Q: What does MACE-MPA-0 (machine-learned potential) give for MgB<sub>2</sub>GeO<sub>6</sub> (R-3) (biaxially strained by +4.5% in the (11-20) plane)?
A: The E(ε) − E(0) is 32.81 meV atom⁻¹ and the mean in-plane normal stress in the tension-positive convention is 11.39 GPa.

Q: What does MACE-MPA-0 (machine-learned potential) give for InTlSeCl<sub>6</sub> (I-4) (-2.4% uniaxial deformation along [001]) (remark: doubtful: the cell's symmetry or starting geometry may have kept it from a lower structure)?
A: The E(ε) − E(0) is 4.862 meV atom⁻¹ and the uniaxial stress (+ tensile, − compressive) is 0.172 GPa.

Q: What does DFT (r2SCAN) give for Na2PtSe2 (Cmc21) (+2.4% uniaxial strain along [010], other dimensions held)?
A: The E(ε) − E(0) is 1.881 meV atom⁻¹ and the uniaxial stress (+ tensile, − compressive) is 1.075 GPa.

Q: What does PET-OMat-S (machine-learned potential) give for InIrZrMg (F-43m) (biaxially strained by +3% in the (001) plane)?
A: The E(ε) − E(0) is 10.87 meV atom⁻¹ and the mean in-plane normal stress in the tension-positive convention is 3.337 GPa.

Q: What does DFT (r2SCAN) give for Ti<sub>2</sub>Mg<sub>2</sub>SrO<sub>7</sub> (Imm2) (-3% uniaxial deformation along [100])?
A: The E(ε) − E(0) is 7.516 meV atom⁻¹ and the uniaxial stress (+ tensile, − compressive) is -6.854 GPa.

Task: estimate the DFT-PBEsol result for Ca<sub>4</sub>AsP<sub>11</sub> (P1) (biaxially strained by +1% in the (100) plane).
Answer: E(ε) − E(0) 0.900 meV atom⁻¹ and mean in-plane normal stress in the tension-positive convention 0.672 GPa

Task: estimate the rVV10 result for monoclinic As<sub>2</sub>Se<sub>3</sub> (-1% uniaxial deformation along [001]).
Answer: E(ε) − E(0) 0.608 meV atom⁻¹ and uniaxial stress (+ tensile, − compressive) -0.681 GPa

Task: estimate the hybrid DFT (HSE06) result for In4GaP2Sb3 (R3m) (+2.4% biaxial strain in the (0001) plane, other dimensions held).
Answer: E(ε) − E(0) 13.09 meV atom⁻¹ and mean in-plane normal stress in the tension-positive convention 2.761 GPa

Task: estimate the PET-OMat-S (machine-learned potential) result for β-Ga<sub>2</sub>O<sub>3</sub> (C2/m) (biaxially strained by -1.2% in the (100) plane).
Answer: E(ε) − E(0) 2.245 meV atom⁻¹ and mean in-plane normal stress in the tension-positive convention -2.776 GPa

Q: What does r2SCAN+D3(BJ) give for InGa2AlAs4 (Pmm2) (+1.6% biaxial strain in the (001) plane)?
A: The E(ε) − E(0) is 4.049 meV atom⁻¹ and the mean in-plane normal stress in the tension-positive convention is 1.675 GPa.

Q: What does MACE-MPA-0 (machine-learned potential) give for Sr2Sb2O2S3 (C2/m) (-2.4% biaxial strain in the (001) plane)?
A: The E(ε) − E(0) is 7.462 meV atom⁻¹ and the mean in-plane normal stress in the tension-positive convention is -2.304 GPa.

Q: What does rVV10 give for HgO (P3<sub>2</sub>21) (+0.8% uniaxial deformation along [0001])?
A: The E(ε) − E(0) is 0.160 meV atom⁻¹ and the uniaxial stress (+ tensile, − compressive) is 0.377 GPa.

Task: estimate the r2SCAN+D3(BJ) result for 2H-WS2 (P63/mmc) (+1.5% biaxial strain in the (0001) plane).
Answer: E(ε) − E(0) 7.522 meV atom⁻¹ and mean in-plane normal stress in the tension-positive convention 4.461 GPa

Q: What does vdW-DF3-opt1 give for In<sub>5</sub>NP<sub>2</sub>As<sub>2</sub> (R3m) (biaxially strained by -2.4% in the (0001) plane)?
A: The E(ε) − E(0) is 11.72 meV atom⁻¹ and the mean in-plane normal stress in the tension-positive convention is -3.184 GPa.

Task: estimate the DFT-PBEsol result for In<sub>2</sub>C<sub>3</sub>N<sub>6</sub> (C2/m) (+3% [100] uniaxial strain, lateral dimensions fixed).
Answer: E(ε) − E(0) 3.994 meV atom⁻¹ and uniaxial stress (+ tensile, − compressive) 3.498 GPa

Q: What does DFT (r2SCAN) give for Be2ZnHgS4 (P-42m) (+1% biaxial strain in the (001) plane)?
A: The E(ε) − E(0) is 1.186 meV atom⁻¹ and the mean in-plane normal stress in the tension-positive convention is 1.030 GPa.